According to r²SCAN, the neutral point defect V(Hg) (site 1 of 3) in ordered Cd₀.₅Hg₀.₅S₀.₅Te₀.₅ (No. 156) (36 atoms per supercell, pure elements as reference) has an E_form of 1.54 eV.

At the HSE level, a neutral Ni vacancy (next to 4 Al, 5 Co and 3 Ni) in Co2Ni3Al2 (C2/m) (28-atom cell, from the pure elements) (remark: doubtful: it includes the strain energy of another functional's geometry) shows an E_form of 1.49 eV.

According to HSE, the neutral point defect V(Se) (6-fold site) in ZrCs₂Se₃ (No. 63) (24 atoms per supercell, pure elements as reference) has an E_form of 3.93 eV.

At the MS-PBEl level, the neutral point defect V(Pt) (next to 8 Pt and 4 Sb) in Pt₆CrSb (No. 123) (32 atoms per supercell, pure elements as reference) (remark: doubtful: it includes the strain energy of another functional's geometry) shows an E_form of 0.18 eV.

At the r²SCAN level, a neutral C vacancy (next to 2 C) in GeSi8C3 (Pmm2) (48-atom cell, from the pure elements) (remark: doubtful) shows an E_form of 1.41 eV.

According to HSE, the neutral point defect V(Pt) (site 4 of 7) in Pt₇Ru₅ (No. 8) (Pt-rich environment, 36 atoms per supercell) (remark: doubtful: it includes the strain energy of another functional's geometry) has an E_form of 2.01 eV.

At the GGA-PBEsol level, the neutral point defect V(Ag) (next to 5 Ag and 7 Cu) in Cu₄Ag₃ (No. 1) (Cu-rich environment, 35 atoms per supercell) shows an E_form of 1.35 eV.

At the r2SCAN+rVV10+SOC level, the neutral point defect v(V) (next to 2 Rh and 6 V) in RhV₈ (No. 139) (Rh-rich environment, 27 atoms per supercell) (remark: doubtful: it includes the strain energy of another functional's geometry) shows an E_form of 3.01 eV.

According to MACE-MPA-0 (machine-learned potential), the neutral point defect V(In) in Ga₉In₂Ag (No. 123) (24 atoms per supercell, pure elements as reference) has an E_form of 0.32 eV.

At the HSE level, the neutral point defect V(Sc) (site 2 of 2) in TaTi₂Sc₃N₆ (No. 12) (36 atoms per supercell, pure elements as reference) (remark: doubtful: it includes the strain energy of another functional's geometry) shows an E_form of 3.57 eV.

According to r2SCAN+D3(BJ), the neutral point defect V(Ba) (12-fold site) in Sc₂Ba₃Sb₄ (No. 12) (36 atoms per supercell, pure elements as reference) (remark: doubtful: it includes the strain energy of another functional's geometry) has an E_form of 3.79 eV.

According to HSE, the neutral point defect Hf(Ti) (14-fold site) in Ti₄HfN (No. 2) (36 atoms per supercell, pure elements as reference) (remark: doubtful: it includes the strain energy of another functional's geometry) has an E_form of 0.33 eV.

According to HSE, the neutral point defect V(As) in Ni₂YCaAs₂ (No. 164) (24 atoms per supercell, pure elements as reference) (remark: doubtful: it includes the strain energy of another functional's geometry) has an E_form of 4.25 eV.

At the r²SCAN level, the neutral point defect V(Pt) (12-fold site) in Pt₅CaSb (No. 2) (42 atoms per supercell, pure elements as reference) shows an E_form of 0.43 eV.

According to OFR2, a neutral P vacancy in Al2PAs (C2/m) (32-atom cell, from the pure elements) (remark: doubtful: it includes the strain energy of another functional's geometry) has an E_form of 1.87 eV.

According to r²SCAN, a neutral Cd vacancy in CsMg3CdAs3 (Pmm2) (32-atom cell, from the pure elements) has an E_form of 2.31 eV.